Simulation summary

Q: What does DFT-r2SCAN give for trigonal Ni11GaGe4Si2O24(01-12) [P-3m1, no. 164]?
A: The surface energy is 1.23 J/m2.